With RPBE//rev-vdW-DF2, we obtain for the reaction AlHF2* → AlF2* + H* on Al-terminated Al3Ti(110) an activation energy from the adsorbed reactant of 0.35 eV and a transition-state energy referenced to the vapour-phase reactant of -0.98 eV. Calculations on a surface Hf atom (bonded to 3 O and 3 F, and to Cl of the adsorbate; 2.2 Å below the adsorbate-free surface's top heavy atom) beside intact adsorbed SiMe3Cl on fluorinated monoclinic HfO₂(-111) surface (18.3 F/nm²) (surface coverage 0.76 nm⁻²) with r²SCAN on r²SCAN+rVV10 geometries (remark: the surface is metastable, as it has a lower form; a bond of the surface opens) yield a Bader charge on Hf in the ground state of 2.65 e and a final-state Bader charge of Hf, including the core-hole charge of 2.81 e. With scalar-relativistic r²SCAN, we obtain for the magnesium–tin neutral-atom pair in isolation (putative electronic ground state) a ΔE from the lowest to the next-lowest electronic configuration found at R = 1.5 Å of 0.22 eV, a ΔE from the lowest to the next-lowest electronic configuration found at R = 1.6 Å of 0.40 eV and a ΔE from the lowest to the next-lowest electronic configuration found at R = 1.8 Å of 0.82 eV. Calculations on LuCuSn (space group P63/mmc) (r2SCAN structure) with r²SCAN + spin-orbit coupling + Boltzmann transport with a constant mean free path (remark: not checked against measurements) yield a transverse orbital magnetoresistance ratio averaged over three axes for field times mean free path of 100 T nm of 0.91 %, a transverse orbital magnetoresistance ratio averaged over three axes for field times mean free path of 1000 T nm of 42 %, a longitudinal orbital MR (three-axis average, field × mean free path = 100 T nm) of 0.21 % and a longitudinal orbital MR (three-axis average, field × mean free path = 1000 T nm) of 6.5 %. Calculations on an O atom (bonded to 1 In and 2 Ga at 1.84 to 2.20 Å) in amorphous InGaZnO4 (cooled at 3 K/ps) (defect-free, quenched sample 2) with r²SCAN with semicore states (remark: such values missed their lab check; a learned potential made the glass) yield a ¹⁷O quadrupolar coupling constant C_Q of 4.68 MHz. Calculations on an O atom (neighbours Zn at 2.02 Å (which has 4 O), Zn at 2.02 Å (4 O), Zn at 2.06 Å (4 O), In at 2.14 Å (4 O); 2.36 Å from the defect) at an O vacancy (charge +1; the missing O was bonded to 2 In and 2 Zn; nearest metals Zn at 1.9 Å, In at 2.0 Å, In at 2.1 Å, Zn at 2.3 Å and Zn at 3.1 Å) in amorphous indium-zinc oxide (1:1 In:Zn) with LAK on r²SCAN geometries (remark: not checked against measurements; a learned potential made the glass; it may ionize in a larger cell; this form is never the stable one in HSE06) yield a Fermi contact coupling A_iso of ¹⁷O of -54.9 MHz, a ¹⁷O hyperfine coupling A_xx (smallest-magnitude principal value) of -46.6 MHz, an intermediate-magnitude principal value of the ¹⁷O hyperfine tensor of -46.8 MHz and a largest-magnitude principal value of the ¹⁷O hyperfine tensor of -71.3 MHz. Calculations on the reaction CN* → C* + N* on Mo/N-terminated β-Mo2N(001) with r²SCAN+rVV10//rev-vdW-DF2 (remark: the same calculation in rev-vdW-DF2 missed its lab check; a lower path, on which other bonds change too, may exist) yield an activation energy from the adsorbed reactant of 2.00 eV. Calculations on the polar dissociation of an isolated RhI(CO)₃ molecule to Rh(CO)₃⁺ and I⁻ by electron impact with ωB97M-V//ωB97X-D3(BJ) (remark: not checked against measurements) yield a 0 K thermochemical limit for the reaction of 7.02 eV.